First-principles data

When a zinc-on-antimony antisite defect in ZnBa2Sb2 in Ibam is calculated with DD-RSH-CAM, the transition level above valence band (+2/+1) is 0.16 eV, the transition level below conduction band (+2/+1) is 0.70 eV, the transition level above valence band (+1/0) is 0.61 eV, the transition level below conduction band (+1/0) is 0.26 eV, the transition level above valence band (0/-1) is 0.75 eV and the transition level below conduction band (0/-1) is 0.12 eV.
We ran r2SCAN+rVV10 on palladous nitrate in P21/c (evaluated at temperature T = 300 K) and found that its lattice thermal conductivity within one 100 nm grain (a) is 1.4 W/(m K), its lattice thermal conductivity within one 100 nm grain (b) is 2.8 W/(m K) and its lattice thermal conductivity within one 100 nm grain (c) is 3.9 W/(m K).
We ran r2SCAN+rVV10 on Sr6GeN2 in C2/m and found that its volume is 31 Å³ per atom.
When NiDySb in F-43m is calculated with revTPSS, the formation energy is -0.9 eV per atom.
When La3ScO6 in R-3 is calculated with DFT (r2SCAN), the electron polaron mass is 1.3 m_e.
We ran r2SCAN+rVV10 with HSE06 band edges on the 2D heterostructure PtTeSe/Bi2Te2Se and found that its electron barrier from the lower sheet into the upper is 0.657 eV.
We ran r2SCAN+rVV10 on Os-189 Mossbauer data on OsOBr2 in Immm and found that its quadrupole coupling (Os) is -26.35 mm/s, its field gradient Vzz (Os) is -37.0 ×10²¹ V/m² and its field gradient's asymmetry (Os) is 0.18.
When PdY8S3 in P63mc is calculated with r2SCAN+rVV10, the electrons outside the atoms per formula unit is 0.17.
When P63/mmc GaS(0001) on Pnma Cd2GeAs4(100) is calculated with r2SCAN+rVV10 with HSE06 band edges, the valence offset (film less substrate) is -1.21 eV and the conduction offset (film less substrate) is 0.33 eV.
When Ir-193 Mossbauer data on Ga2IrSr in Pmmn is calculated with DFT (r2SCAN), the quadrupole splitting (Ir) is 1.05 mm/s, the field gradient Vzz (Ir) is 6.74 ×10²¹ V/m² and the field gradient's asymmetry (Ir) is 0.28.
We ran hybrid DFT (HSE06) on a chemically disordered alloy of CdSn0.1Ge0.9As2 in I-42d and found that its calculated band gap is 0.5 eV.
When holes in MgPd2PtO6 in Cmmm is calculated with HSE06 with spin–orbit coupling, the Seebeck coefficient at 600 K (doping 1e+18 per cm³) is 239 μV/K.